r²SCAN predicts that Th₄NiC₂N₂ [I4/mmm, #139] has a heat of formation of -1.04 eV per atom.
r2SCAN+U+rVV10 gives NaFe₂Cl₈ [C2/m, #12] a heat of formation of -1.04 eV per atom.